First-principles data

DFT (r2SCAN) run on hexagonal Al1 Ga2 Ni3 (P6/mmm, no. 191), (0001) slab, treated as non-magnetic finished: specific surface energy = 1.6 J m-2
DFT (r2SCAN) run on NaY2OF5 (P3m1), (01-11) surface (remark: perhaps lowered by a distortion) finished: specific surface energy = 0.6 J m-2
r2SCAN+rVV10 run on SrCaHf2O6 (Pmn21), (001) surface finished: specific surface energy = 1.6 J m-2
DFT (r2SCAN) run on tetragonal Ga1 K1 O4 Ti1 (I-4, no. 82), (123) slab finished: specific surface energy = 0.9 J m-2
DFT (r2SCAN) run on Ti5Si2N8 (P-3m1), (0001) surface finished: specific surface energy = 0.1 J m-2
DFT (r2SCAN) run on AgPt2O6 (P42/mnm), (101) surface finished: specific surface energy = 1.3 J m-2
DFT (r2SCAN) run on trigonal Au2 Ir3 Ta1 (P-3m1, no. 164), (0001) slab finished: specific surface energy = 0.9 J m-2
DFT (r2SCAN) run on orthorhombic P4 Si3 (Pmn21, no. 31), (010) slab finished: specific surface energy = 0.7 J m-2